Computed values

Formula	Symmetry	Functional	Remark	m_e* [m0]
GdSc₅TeO₁₂	P1	r2SCAN meta-GGA	-	1.52
ZnGa₂ZrN₄	I4̄	r2SCAN meta-GGA	-	0.40
ordered Zn₀.₅Hg₀.₅S	Pmn2₁	HSE06 hybrid DFT	-	0.15
MgZnGeSe2S2	C2	r2SCAN meta-GGA	-	0.28
BiSb₃S₂Te₄	R3m	HSE06+D3(BJ)	-	0.14
MnSbO₂I	P2₁/m	DFT (PBEsol)	not the ground state	0.96
HgCd₂S₂Se	I4̄m2	DFT (PBEsol)	doubtful: the gap is so narrow that the bands may be inverted	0.03
thallium indium sulfide	R3m	MGGAC	-	0.33
YGa₄ScN₆	P3m1	r2SCAN meta-GGA	-	0.23
K2Li4BiSb	Pmm2	BLYP	-	0.17
NaInTiF₆	P312	DFT-LDA	doubtful	4.25
Lu₂Zr₂O₇	C2/m	r2SCAN meta-GGA	-	0.50
Cd₂In₂O₅	R3m	SCAN+rVV10	-	0.13
ZnCdSn2P3Sb	P1	DFT-LDA	doubtful: the gap is so narrow that the bands may be inverted	0.04
BiTeS₂	C2	rVV10	doubtful	0.34
PbZnSe₂	Pmn2₁	r2SCAN meta-GGA	-	0.47
B₃PAsSb	Cm	GLLB-SC	-	0.30
Ge2SeTe	R3m	DFT-LDA	doubtful: the gap is so narrow that the bands may be inverted	0.19
FrScSe₂	P6₃/mmc	r2SCAN+D3(BJ)	-	0.56
Bi2InTe3SeCl	Cm	r2SCAN meta-GGA	-	0.28
ordered SnSi₀.₅Ge₀.₅Se₃	P2₁	mTASK	-	0.72
Cs2BaSrF6	Fm-3m	MS1	-	0.49
SnGe3S8	P-4	DFT (PBEsol)	-	0.45
CsRb₅Cl₂Br₄	C2/m	r2SCAN meta-GGA	-	0.40
AsSe₅F	P1	HSE06+D3(BJ)	doubtful	0.73
Pb₂MgSSe₂	Imm2	mBEEF	-	0.26
Ga₂S₅	I4/m	PBEsol+D3(BJ)	-	0.30
BaZnMgTe3	Cmcm	DFT (PBEsol)	doubtful: the gap is so narrow that the bands may be inverted	0.12
K₂GaYO₄	P2/m	DFT (PBEsol)	-	0.33
ZnN₂F₂	C2/m	rVV10	-	0.78
LuCuOTe	P4/nmm	DFT (PBEsol)	-	0.95
Ga4PAsSb2	Pmm2	r2SCAN meta-GGA	-	0.05